Task: estimate the DFT (PBEsol) result for Ag(Si) (site 1 of 2) in SiO2 (space group No. 119) (20% Ag doping).
Answer: net spin magnetic moment per cell 1 Bohr magnetons and largest atomic spin magnetic moment 0.312 Bohr magnetons

Task: estimate the DFT (PBEsol) result for a 2D sheet of HfNBr.
Answer: calculated max. energy gap near E_F 1.976 eV and calculated electronic gap between occupied and empty levels 1.976 eV

Q: What does DFT (PBEsol) give for a Zn3SeTe2(100) slab (space group No. 44) (film thickness 4.2 Å)?
A: The calculated VBM–CBM gap is 2.42 eV.

Task: estimate the DFT (r2SCAN) result for a Ti5MoN6(100) slab (space group No. 12) (film thickness 13.4 Å).
Answer: average distance from each atom to its closest neighbor 2.063 Å, film thickness measured between the outermost atomic centers 12.08 Å and shortest interatomic distance d_min 1.977 Å

Task: estimate the DFT (PBEsol) result for a CrTaO4(110) slab (space group No. 109) (film thickness 7.0 Å).
Answer: valence band maximum below the vacuum level 6.04 eV

Q: What does AM05 give for W3Al2MoN6 (space group No. 8) (remark: doubtful: it includes the strain energy of another functional's geometry)?
A: The ΔH_f is -0.73 eV atom⁻¹.

Q: What does DFT (LDA) give for a 2D sheet of ZrSnSSe3 (space group No. 8) (layer count 2)?
A: The calculated VBM–CBM gap is 0.57 eV.

Q: What does PW91 give for a RuIr(11-20) slab (space group No. 166) (film thickness 4.1 Å)?
A: The density of states N(E) averaged over approximately E_F ± 0.2 eV is 1.204 states/eV per atom.

Q: What does DFT (r2SCAN) give for V(Al)⁰ in InGa3Al2P6 (space group No. 115) (cell size N_atoms = 24)?
A: The calculated max. energy gap near E_F is 1.352 eV and the calculated electronic gap between occupied and empty levels is 0.000 eV.

Q: What does rVV10 give for HfZrBr3Cl5 (space group No. 1) (remark: doubtful: it includes the strain energy of another functional's geometry)?
A: The energy relative to the composition-weighted average of HfZrCl8 and HfZrBr8 in their P2 forms is 2.306 meV atom⁻¹.

Q: What does MACE-MPA-0+D3(BJ) (machine-learned potential) give for In substituting for Zr in BaSrHfZrO6 (space group P4/mmm) (1 in 4)?
A: The substitution energy is 6.31 eV.

Task: estimate the PBE0@PBE result for Al6As2PSb3 (space group No. 8).
Answer: calculated VBM–CBM gap 1.77 eV

Q: What does PET-OMAD-S (machine-learned potential) give for the (11-20) surface of AlBN2 (space group P3m1) (4.3 Å film)?
A: The surface energy is 1.49 J m⁻².

Task: estimate the rVV10 result for Ge4STeSe2 (space group Pm).
Answer: average distance between Se and its 3 nearest neighbours 2.634 Å and average distance between Te and its 3 nearest neighbours 2.808 Å

Q: What does DFT (PBE) give for a B27 TiSi(010) slab (film thickness 5.5 Å)?
A: The density of states N(E) averaged over approximately E_F ± 0.2 eV is 0.608 states/eV per atom.

Q: What does DFT (r2SCAN) give for Cd(Bi) (6-fold site) in LaBi2FeO6 (space group No. 146) (1 out of 6)?
A: The largest atomic spin magnetic moment is 3.889 Bohr magnetons.

Q: What does EAM (force field) give for V(Mg)⁰ (site 2 of 2) in Mg (space group No. 166) (27-atom supercell, referenced to the pure elements)?
A: The defect formation enthalpy ΔH_f is 0.92 eV.

Task: estimate the DFT (PBEsol) result for PdPtGeSi (space group No. 31).
Answer: average distance between Pd and its 10 nearest neighbours 2.693 Å

Q: What does DFT (PBEsol) give for Si6SnC5 (space group No. 157)?
A: The directionally averaged hole effective mass (harmonic mean) is 0.605 m₀, the G_VRH is 112.0 GPa, the Hill-averaged Young's modulus is 271.6 GPa, the Γ-point frequency of the computational cell's topmost phonon branch is 924.5 cm⁻¹, the energy relative to the composition-weighted average of SiSn and SiC in their P-6m2 forms is 191.7 meV atom⁻¹ and the polycrystalline Poisson's ratio ν (Hill average) is 0.212.

Task: estimate the DFT (PBE) result for K5AuSb2 (space group R-3m).
Answer: electron band mass 0.19 m₀

Q: What does DFT (PBE) give for a K3P(0001) slab (space group No. 194) (film thickness 15.2 Å)?
A: The EA is 1.85 eV.

Task: estimate the PET-OMat-S (machine-learned potential) result for Mn2ZnAl (space group P4/mmm).
Answer: volume 13.4 Å³/atom

Task: estimate the MACE-MPA-0+D3(BJ) (machine-learned potential) result for HfPtS2Se2 (space group No. 6).
Answer: G_VRH 17.93 GPa, Hill-averaged Young's modulus 46.62 GPa and polycrystalline Poisson's ratio ν (Hill average) 0.300

Task: estimate the DFT (PBEsol) result for GePbN2O (space group No. 8) (remark: doubtful).
Answer: directionally averaged hole effective mass (harmonic mean) 1.592 m₀